First-principles data

When the Sr-Au-In compound Sr$_{2}$Au$_{2}$In (C2/c, no. 15) is calculated with r2SCAN, the field gradient Vzz (Sr) is 3.47 ×10²¹ V/m², the field gradient's asymmetry (Sr) is 0.67, the quadrupole coupling size (Sr) is 25.6 MHz, the highest NQR line (Sr) is 4.10 MHz, the field gradient Vzz (In) is -1.92 ×10²¹ V/m² and the field gradient's asymmetry (In) is 0.91. We ran r2SCAN on the La-Ni-In compound La$_{4}$NiIn (C2/c, no. 15) and found that its field gradient Vzz (Ni) is 8.46 ×10²¹ V/m², its field gradient's asymmetry (Ni) is 0.67, its quadrupole coupling size (Ni) is 33.1 MHz, its highest NQR line (Ni) is 17.8 MHz, its field gradient Vzz (In) is 7.42 ×10²¹ V/m² and its field gradient's asymmetry (In) is 0.82.